DFT results

Q: What does CCSD(T)//ωB97X-D3(BJ) give for gaseous SeEtCl (name: chloro(ethyl)selenium) (remark: not checked against measurements)?
A: The vertical ionization energy is 8.78 eV, the adiabatic ionization energy is 8.70 eV, the vertical electron affinity is 0.04 eV and the adiabatic electron affinity is 1.42 eV.

Q: What does B2GP-PLYP-D3(BJ)//ωB97X-D3(BJ) give for gaseous Nb(vinyl)Cl4 (name: tetrachloro(vinyl)niobium) (remark: not checked against measurements)?
A: The vertical ionization energy is 10.19 eV, the adiabatic ionization energy (the cation is rearranged) is 8.56 eV, the vertical electron affinity is 2.30 eV, the adiabatic electron affinity is 2.71 eV and the anion vertical detachment energy is 2.92 eV.

Q: What does ωB97M-V//ωB97X-D3(BJ) give for gaseous Zn(OEt)2 (name: diethoxozinc) (remark: not checked against measurements)?
A: The vertical ionization energy is 9.57 eV, the adiabatic ionization energy is 9.13 eV, the adiabatic electron affinity is 0.41 eV and the anion vertical detachment energy is 1.75 eV.

Q: What does B2GP-PLYP-D3(BJ)//ωB97X-D3(BJ) give for gaseous PtBr4 (name: platinum tetrabromide) (remark: not checked against measurements; a ground state's spin is unsure)?
A: The vertical ionization energy is 9.91 eV, the adiabatic ionization energy is 9.72 eV, the vertical electron affinity is 4.35 eV and the adiabatic electron affinity is 4.48 eV.

Q: What does ωB97M-V//ωB97X-D3(BJ) give for gaseous CF3OCF=CF2 (name: perfluoro(methyl vinyl ether))?
A: The vertical ionization energy is 10.43 eV, the adiabatic ionization energy is 9.41 eV and the adiabatic electron affinity is 0.30 eV.

Task: estimate the B2GP-PLYP-D3(BJ)//ωB97X-D3(BJ) result for gaseous SiCpMe2 (name: (cyclopentadienyl)dimethylsilicon) (remark: not checked against measurements).
Answer: vertical ionization energy 7.04 eV, adiabatic ionization energy 5.46 eV, vertical electron affinity 0.53 eV, adiabatic electron affinity 1.21 eV and anion vertical detachment energy 1.84 eV

Q: What does PBE0-D3(BJ)//ωB97X-D3(BJ) give for gaseous SiO2 (name: silicon dioxide)?
A: The vertical ionization energy is 12.52 eV and the adiabatic ionization energy is 12.45 eV.

Task: estimate the B2GP-PLYP-D3(BJ)//ωB97X-D3(BJ) result for gaseous HfCl4(PMe3) (name: tetrachloro(trimethylphosphine)hafnium) (remark: not checked against measurements).
Answer: vertical ionization energy 9.41 eV, adiabatic ionization energy 8.48 eV, vertical electron affinity 0.28 eV, adiabatic electron affinity 0.74 eV and anion vertical detachment energy 1.42 eV

Task: estimate the r²SCAN-D4//ωB97X-D3(BJ) result for gaseous YCp3 (name: tris(cyclopentadienyl)yttrium) (remark: not checked against measurements).
Answer: vertical ionization energy 6.78 eV, adiabatic ionization energy 6.69 eV and vertical electron affinity 0.28 eV

Q: What does CCSD(T)//ωB97X-D3(BJ) give for gaseous GaHMe2 (name: hydridodimethylgallium)?
A: The vertical ionization energy is 9.96 eV.

Task: estimate the PBE0-D3(BJ)//ωB97X-D3(BJ) result for gaseous HfCl3Br (name: bromotrichlorohafnium) (remark: not checked against measurements).
Answer: vertical ionization energy 11.00 eV, adiabatic ionization energy 10.74 eV, vertical electron affinity 0.65 eV, adiabatic electron affinity 1.17 eV and anion vertical detachment energy 2.29 eV

Q: What does ωB97M-V//ωB97X-D3(BJ) give for gaseous Nb(NtBu)(NEt2)2 (name: (tert-butylimido)bis(diethylamido)niobium) (remark: not checked against measurements)?
A: The vertical ionization energy is 6.01 eV, the adiabatic ionization energy (the cation is rearranged) is 5.58 eV, the vertical electron affinity is 0.32 eV, the adiabatic electron affinity is 0.49 eV and the anion vertical detachment energy is 0.49 eV.

Q: What does r²SCAN-D4//ωB97X-D3(BJ) give for gaseous In(vinyl) (name: vinylindium) (remark: not checked against measurements)?
A: The vertical ionization energy is 7.57 eV, the adiabatic ionization energy is 7.35 eV, the vertical electron affinity is 0.30 eV, the adiabatic electron affinity is 0.41 eV and the anion vertical detachment energy is 0.41 eV.

Q: What does r²SCAN-D4//ωB97X-D3(BJ) give for gaseous Mn(OAc) (name: (acetato)manganese) (remark: not checked against measurements)?
A: The vertical ionization energy is 7.38 eV, the adiabatic ionization energy is 7.12 eV, the vertical electron affinity is 0.55 eV, the adiabatic electron affinity is 0.52 eV and the anion vertical detachment energy is 0.95 eV.

Task: estimate the PBE0-D3(BJ)//ωB97X-D3(BJ) result for gaseous Si(nBu)F3 (name: butyltrifluorosilane) (remark: not checked against measurements).
Answer: vertical ionization energy 11.06 eV and adiabatic ionization energy 10.08 eV

Q: What does PBE0-D3(BJ)//ωB97X-D3(BJ) give for gaseous Te2 (name: ditellurium) (remark: not checked against measurements)?
A: The vertical ionization energy is 8.18 eV, the adiabatic ionization energy is 8.20 eV, the vertical electron affinity is 1.95 eV and the anion vertical detachment energy is 2.11 eV.

Task: estimate the CCSD(T)//ωB97X-D3(BJ) result for gaseous In(OH)3 (name: trihydroxoindium) (remark: not checked against measurements).
Answer: vertical ionization energy 11.46 eV, adiabatic ionization energy 10.33 eV, vertical electron affinity 0.48 eV, adiabatic electron affinity 1.29 eV and anion vertical detachment energy 2.49 eV

Task: estimate the B2GP-PLYP-D3(BJ)//ωB97X-D3(BJ) result for gaseous Rh(cod) (name: (1,5-cyclooctadiene)rhodium) (remark: not checked against measurements).
Answer: vertical ionization energy 6.09 eV and adiabatic ionization energy 5.95 eV

Q: What does CCSD(T)//ωB97X-D3(BJ) give for gaseous SiFCl2Br (name: bromodichlorofluorosilane)?
A: The vertical ionization energy is 11.57 eV and the adiabatic ionization energy is 11.14 eV.

Task: estimate the PBE0-D3(BJ)//ωB97X-D3(BJ) result for gaseous SiMe3(NiPr2) (name: (diisopropylamino)trimethylsilane) (remark: not checked against measurements).
Answer: vertical ionization energy 7.42 eV and adiabatic ionization energy 7.05 eV

Task: estimate the CCSD(T)//ωB97X-D3(BJ) result for gaseous C2F3 (name: trifluorovinyl radical) (remark: not checked against measurements).
Answer: vertical ionization energy 10.68 eV, vertical electron affinity 1.56 eV and anion vertical detachment energy 3.03 eV

Task: estimate the CCSD(T)//ωB97X-D3(BJ) result for gaseous GeH2(vinyl) (name: dihydrido(vinyl)germanium) (remark: not checked against measurements).
Answer: vertical ionization energy 7.89 eV, adiabatic ionization energy 7.17 eV, vertical electron affinity 0.98 eV, adiabatic electron affinity 1.58 eV and anion vertical detachment energy 2.12 eV

Q: What does r²SCAN-D4//ωB97X-D3(BJ) give for gaseous C6H6 (name: benzene) (remark: this method's mean absolute error is over its lab check's limit)?
A: The vertical ionization energy is 9.24 eV.

Q: What does PBE0-D3(BJ)//ωB97X-D3(BJ) give for gaseous GaMe(hfac) (name: (hexafluoroacetylacetonato)(methyl)gallium) (remark: not checked against measurements)?
A: The vertical ionization energy is 7.21 eV, the adiabatic ionization energy is 6.74 eV and the vertical electron affinity is 0.66 eV.

Q: What does r²SCAN-D4//ωB97X-D3(BJ) give for gaseous HfF4(PH3) (name: tetrafluoro(phosphine)hafnium) (remark: not checked against measurements)?
A: The vertical ionization energy is 11.17 eV, the adiabatic ionization energy (the cation is in loosely held pieces) is 9.62 eV, the adiabatic electron affinity is 0.40 eV and the anion vertical detachment energy is 1.48 eV.

Task: estimate the B2GP-PLYP-D3(BJ)//ωB97X-D3(BJ) result for gaseous Hf(NCO)4 (name: tetrakis(isocyanato)hafnium) (remark: not checked against measurements).
Answer: vertical ionization energy 10.92 eV, adiabatic ionization energy 10.76 eV, vertical electron affinity 0.58 eV, adiabatic electron affinity 1.20 eV and anion vertical detachment energy 2.57 eV

Task: estimate the CCSD(T)//ωB97X-D3(BJ) result for gaseous GeH2(NH3) (name: amminedihydridogermanium) (remark: not checked against measurements).
Answer: vertical ionization energy 7.98 eV, adiabatic ionization energy 7.36 eV, adiabatic electron affinity (the anion is in loosely held pieces) 0.41 eV and anion vertical detachment energy (the anion is in loosely held pieces) 1.29 eV

Q: What does r²SCAN-D4//ωB97X-D3(BJ) give for gaseous ZrH2F2 (name: difluorodihydridozirconium) (remark: not checked against measurements)?
A: The vertical ionization energy is 10.95 eV, the adiabatic ionization energy (the cation is rearranged) is 8.54 eV, the vertical electron affinity is 0.51 eV, the adiabatic electron affinity is 0.80 eV and the anion vertical detachment energy is 1.14 eV.

Task: estimate the r²SCAN-D4//ωB97X-D3(BJ) result for gaseous YH3 (name: yttrium trihydride) (remark: not checked against measurements).
Answer: vertical ionization energy 9.03 eV, adiabatic ionization energy (the cation is rearranged) 7.27 eV, vertical electron affinity 0.80 eV, adiabatic electron affinity 0.97 eV and anion vertical detachment energy 1.05 eV

Q: What does B2GP-PLYP-D3(BJ)//ωB97X-D3(BJ) give for gaseous Si2HCl5 (name: pentachlorodisilane)?
A: The vertical ionization energy is 10.44 eV, the adiabatic ionization energy is 9.65 eV and the adiabatic electron affinity is 0.99 eV.

Task: estimate the r²SCAN-D4//ωB97X-D3(BJ) result for gaseous GeCl3(Me-amd) (name: trichloro(N,N'-dimethylacetamidinato)germane) (remark: not checked against measurements).
Answer: vertical ionization energy 8.52 eV, adiabatic ionization energy 8.14 eV, adiabatic electron affinity 1.35 eV and anion vertical detachment energy 2.80 eV

Q: What does PBE0-D3(BJ)//ωB97X-D3(BJ) give for gaseous Zn(allyl) (name: (allyl)zinc) (remark: not checked against measurements)?
A: The vertical ionization energy is 7.02 eV, the adiabatic ionization energy is 6.96 eV, the vertical electron affinity is 0.96 eV, the adiabatic electron affinity is 1.13 eV and the anion vertical detachment energy is 1.16 eV.